Calculated properties

When an O-vacancy defect with NH added, near the a-HfO2/a-SiO2 heterointerface (0.3 Å into the amorphous HfO2 from interface 1) is calculated with TASK (remark: one site in one model; a metastable level in HSE06; includes a wider rearrangement of the stack; the same calculation in HSE06 missed its lab check), the defect level (-1/-2) above E_V of a-HfO2 is 3.68 eV.